Computed values

In2S3 (indium sulfide) [P3_112], temperature: 300, bands: hse06, carriers: electrons, doping: 19
functional: strained cells' levels (r2SCAN, without spin-orbit coupling)
electron deformation potential: 0.5 eV

Au3AsS3 [R3c], temperature: 600, bands: hse06, carriers: electrons, doping: 19
functional: strained cells' levels (r2SCAN, without spin-orbit coupling)
electron deformation potential: 0.7 eV